We ran rev-vdW-DF2 on the band of the O-H stretch of hydrogen-bonded OH bonded to Si (the higher in wavenumber of 2 such; 2 modes per cell) at the reacting site after the step O-H* + SiMe3Cl → O-SiMe3* + HCl on amorphous SiO2 surface with 4.1 OH groups per nm² (1.5 nm² supercell) (remark: not checked against measurements; one small patch, and a learned potential made the glass; the product may have lower forms) and found that its infrared intensity (per cell, field normal to the surface) is 24 km/mol.
When the band of the symmetric Si-Cl stretch of Cl bonded to Si (mixed with the motion of the slab's own bonds; Si-Si stretch of Si bonded to three Cl and Si; one mode per cell) at the reacting site after the step SiCl2(g) + Cl* → SiCl3* (at a surface Si atom) on Cl-covered Si(001)-2×1 (2.4 nm² cell) is calculated with PBEsol (remark: not checked against measurements; the product may have lower forms; less sure, as it couples to atoms that were held; rough, from few k-points), the infrared intensity (per cell, summed over both in-plane directions) is 3.3 km/mol.
When the band of the Si-N stretch of NH2 bonded to Si (mixed with the bend of NH bonded to two Si; motion of the slab's own bonds; one mode per cell) at the reacting site after the step N-H* + SiMe2(NMe2)2 → N-SiMe2(NMe2)* + HNMe2 on β-Si3N4(0001) with 6.0 NH2 and 6.0 NH per nm² (1.5 nm² cell) is calculated with rev-vdW-DF2 (remark: not checked against measurements; the product may have lower forms), the infrared intensity (per cell, field normal to the surface) is 18 km/mol.